First-principles data

PBE run on μ-Fe7Nb6 (R-3m), -1% (0001) biaxial strain finished: net spin moment = 0.62 μ_B/atom
LAK run on Ag3Pd3Fe2 (P4mm), in the unit cell of Fe2Co3Ag3 finished: net spin moment = 0.93 μ_B/atom
PBEsol run on VBe12 (I4/mmm), -1% (001) biaxial strain finished: net spin moment = 0.02 μ_B/atom
r2SCAN run on FeV2O3F3 (P21) finished: net spin moment = 0.82 μ_B/atom
r2SCAN run on CoPtAl2 (P4/mmm), -1% biaxial strain in the (001) plane finished: net spin moment = 0.23 μ_B/atom
PBE run on SnCo2Au (P-6m2) finished: net spin moment = 0.61 μ_B/atom
LAK run on SbVAs2Cl2 (P-6m2), in the unit cell of SbVAs2Br2 finished: net spin moment = 0.13 μ_B/atom
PBE+U run on V4Lu3YO16 (C222) finished: net spin moment = 0.00 μ_B/atom